First-principles data

Crystal & Space group & Case & Method & Remark & Result \\
\hline
(001)-oriented Ta2NbC3 surface & I4/mmm & 20.0 Å film & DFT-PBEsol & - & density of states within about 0.2 eV of the Fermi energy 0.302 states/eV per atom \\
Ce2O3 & P-3m1 & - & DFT-PBEsol & doubtful & density of states within about 0.2 eV of the Fermi energy 1.646 states/eV per atom \\
(111)-oriented simple cubic Ge surface & Pm-3m & 4.6 Å film & DFT-PBE & doubtful & density of states within about 0.2 eV of the Fermi energy 0.437 states/eV per atom \\
silver subfluoride (Ag2F) & - & (11-20) surface, 7.4 Å film & r2SCAN+D3(BJ) & - & density of states within about 0.2 eV of the Fermi energy 0.135 states/eV per atom \\
Al4P2S3 & - & (11-20) thin film, about 8 Å thick (on the ordered crystal's own axes), with Te for the outermost S & DFT-PBE & - & density of states within about 0.2 eV of the Fermi energy 0.410 states/eV per atom \\
NbVP2 & Imm2 & - & DFT-PBE & doubtful & density of states within about 0.2 eV of the Fermi energy 0.237 states/eV per atom \\
ordered NiGe0.5Si0.5 & Pmm2 & - & RPBE & - & density of states within about 0.2 eV of the Fermi energy 0.323 states/eV per atom; mean Fermi speed 5.741 10⁵ m/s \\
(010)-oriented ordered PtS0.5Se1.5 surface & Cm & 7.4 Å film & revPBE & - & density of states within about 0.2 eV of the Fermi energy 0.605 states/eV per atom \\